Calculated properties

## bare wurtzite ZnO(10-10), surface Zn atom (bonded to 4 O, and to Ti of the adsorbate; 1.4 Å below the adsorbate-free surface's top heavy atom) beside the adsorbed product of the step Ti(OiPr)4 → Ti(OiPr)3* + OiPr*, coverage 0.75 per nm²
r²SCAN ΔSCF on r²SCAN+rVV10 geometries results
remark: its lab check passed, but had no case like this; its calibration, in a metal, may not carry over; the product may have lower forms
binding energy Eb of the zinc 2p3/2 level with respect to the vacuum level of the surface without adsorbates (calibrated to one measured line): 1026.80 eV